When Er3NiSi3 (C2/m) is calculated with r2SCAN, the elastic constant (C44) is 83.7 GPa, the elastic constant (C55) is 61.6 GPa, the elastic constant (C66) is 75.5 GPa, the elastic constant (C15) is -3.2 GPa, the elastic constant (C25) is 2.9 GPa and the elastic constant (C35) is 1.2 GPa. When K2SrZnBi2 (Pmc21) is calculated with r2SCAN+rVV10, the colour CIELAB (L*) is 71, the colour CIELAB (a*) is -1, the colour CIELAB (b*) is 2 and the colour CIELAB (C*) is 2. When Y₃Cu₂Si₄ (C2/m) is calculated with r2SCAN, the bulk modulus is 104 GPa. When NaLi₂In₆ (Immm) is calculated with r2SCAN, the resistivity times mean free path along worst axis is 46.9 ×10⁻¹⁶ Ω m². When CrS2 (R3m) is calculated with r2SCAN+rVV10 shifted to the HSE06 gap, the refractive index at 589 nm (across c) is 4.34 and the refractive index at 589 nm (along c) is 3.52. We ran r2SCAN on Ba₂MgRuO₆ (Fm3̄m) and found that its interband ε2 (0.5 eV) is 1.6, its interband ε2 (0.75 eV) is 0.22, its interband ε2 (1 eV) is 0.23, its interband ε2 (1.25 eV) is 0.83, its interband ε2 (1.5 eV) is 1.1 and its interband ε2 (2 eV) is 8.2. When NdCo₂B₂ (I4/mmm) is calculated with r2SCAN, the wavelength (dip in reflectance) is 400 nm and the reflectance (dip in reflectance) is 34 %. When GaAlSn (P2₁/m) is calculated with r2SCAN, the reflectance (450 nm) is 87 %, the reflectance (550 nm) is 87 %, the reflectance (633 nm) is 86 % and the reflectance (650 nm) is 86 %. We ran r2SCAN+U on BiFe(BO₃)₂ (R3̄) and found that its electron mass (in the ab plane) is 22 m_e and its electron mass (along c) is 18 m_e. We ran r2SCAN on ordered CaMg₀.₈Zn₀.₂ (P4/mmm) and found that its field gradient Vzz (Zn) is -0.19 ×10²¹ V/m², its field gradient's asymmetry (Zn) is 0.00, its quadrupole coupling size (Zn) is 0.562 MHz and its highest NQR line (Zn) is 0.168 MHz. We ran r2SCAN+rVV10 on NaLi2SbBr6 (R3) and found that its quadrupole coupling size (Sb) is 17.1 MHz and its highest NQR line (Sb) is 5.12 MHz. When VSiO3 (C2/c) is calculated with r2SCAN+U shifted to the HSE06 gap, the refractive index at long wavelengths is 1.82, the electronic permittivity is 3.32, the refractive index at 589 nm is 1.85, the birefringence at long wavelengths is 0.074, the birefringence at 589 nm is 0.085 and the Abbe number is 42. When NaPr₂OsO₆ (P2₁/c) is calculated with r2SCAN, the electron density of states mass is 13 m_e, the effective density of conduction states at 300 K is 1.2e+21 per cm³, the distance to the next conduction band of its spin is 0.00 eV, the hole mass is 13 m_e, the hole density of states mass is 14 m_e and the effective density of valence states at 300 K is 1.3e+21 per cm³. We ran r2SCAN on the 99Ru Mössbauer spectrum of TiV₂Ru₅B₂ (P4/mbm) and found that its mean isomer shift against Ru metal is -0.08 mm/s. We ran r2SCAN on Y₆C₂O₂N (C2/m) and found that its plasma frequency is 2.76 eV, its rms Fermi velocity is 4.80 ×10⁵ m/s, its resistivity times mean free path is 32.2 ×10⁻¹⁶ Ω m², its lowest plasma frequency is 2.54 eV, its highest plasma frequency is 2.98 eV and its resistivity times mean free path along best axis is 27.5 ×10⁻¹⁶ Ω m². We ran r2SCAN on Y₃FeNi₈ (R3̄m) and found that its bulk modulus is 139 GPa. We ran r2SCAN shifted to the HSE06 gap on YCuF₆ (R3̄) and found that its refractive index at long wavelengths is 1.58, its electronic permittivity is 2.48, its refractive index at 589 nm is 1.61, its birefringence at long wavelengths is 0.017, its birefringence at 589 nm is 0.020 and its Abbe number is 25. When Ni₂MnTi₃(PO₄)₆ (R3) is calculated with r2SCAN+U, the net magnetic moment is 0.00 μB/atom. When Ti2NbIr (P42/mmc) is calculated with r2SCAN, the largest spin moment within a sphere is 0.34 μB, the mean spin splitting in the top 1 eV of filled states is 0.072 eV, the mean spin splitting in the bottom 1 eV of empty states is 0.12 eV and the best other order less best altermagnet is 2.8 meV per magnetic atom. When CsZn₄P₃ (P4/mmm) is calculated with HSE06, the computed band gap is 0.89 eV. When ScNi₄Ga₂ (Fmmm) is calculated with r2SCAN, the quadrupole coupling size (Ga) is 27.2 MHz and the highest NQR line (Ga) is 14.5 MHz. When TaFeB (Pmma) is calculated with r2SCAN, the largest spin moment within a sphere is 1.60 μB and the best other order less best altermagnet is -11 meV per magnetic atom. When PdV₄S₈ (P6₃/mmc) is calculated with HSE06, the computed band gap is 0.00 eV. When Tl₄Y₃US₈ (R3̄m) is calculated with r2SCAN+rVV10, the mean Bader charge (Tl) is 0.60 e, the mean Bader charge (Y) is 2.01 e, the mean Bader charge (U) is 1.95 e and the mean Bader charge (S) is -1.30 e. We ran r2SCAN on LuNi₄B (P6/mmm) and found that its electrons per atom (filled shells, Lu 5d) is 2.3, its band centre from the Fermi level (filled shells, Lu 5d) is -3.16 eV, its electrons per atom (filled shells, Lu 4f) is 14, its band centre from the Fermi level (filled shells, Lu 4f) is -4.60 eV, its electrons per atom (filled shells, Ni 3d) is 8.8 and its band centre from the Fermi level (filled shells, Ni 3d) is -2.20 eV. When Ni₃AuN (Cmmm) is calculated with r2SCAN, the plasma frequency is 2.79 eV, the rms Fermi velocity is 2.22 ×10⁵ m/s, the resistivity times mean free path is 15.1 ×10⁻¹⁶ Ω m², the lowest plasma frequency is 2.29 eV, the highest plasma frequency is 3.56 eV and the resistivity times mean free path along best axis is 9.65 ×10⁻¹⁶ Ω m². We ran r2SCAN on BaPd₃Si₂ (C2/m) and found that its elastic constant (C44) is 37.0 GPa, its elastic constant (C55) is 46.4 GPa, its elastic constant (C66) is 52.9 GPa, its elastic constant (C15) is -6.8 GPa, its elastic constant (C25) is 0.8 GPa and its elastic constant (C35) is 8.8 GPa. When Cs₂Ba₃Cu₂Sb₂S₁₀ (C2/m) is calculated with r2SCAN+rVV10, the energy above hull is 0.0 meV/atom, the cohesive energy is 4.05 eV/atom, the density is 4.55 g/cm³ and the formation energy with spin-orbit coupling is -1.266 eV/atom. We ran r2SCAN+rVV10 shifted to the HSE06 gap on C₈H₁₂CuN₆O₈ (P2₁/c) and found that its onset of direct absorption at 1 per μm is 4.40 eV, its computed onset above band gap is 0.03 eV, its onset of direct absorption at 10 per μm is 5.59 eV, its direct absorption at 589 nm is 0.00 per μm and its efficiency of an ideal solar cell 0.5 μm thick by direct absorption is 0.0 %. We ran r2SCAN on SrYb₂(PO₄)₂·2H₂O (C2/m) and found that its absorption of a small sphere in water (400 to 700 nm) is 4.7 μm²/μm³ and its absorption of a small sphere in water (700 to 1350 nm) is 3.0 μm²/μm³. When TiMo₅ (C2/m) is calculated with r2SCAN, the reflectance (450 nm) is 60 %, the reflectance (550 nm) is 59 %, the reflectance (633 nm) is 60 % and the reflectance (650 nm) is 60 %. When MgHf8 (I4/mmm) is calculated with r2SCAN, the absorption of a small sphere in water (400 to 700 nm) is 17 μm²/μm³ and the absorption of a small sphere in water (700 to 1350 nm) is 4.6 μm²/μm³.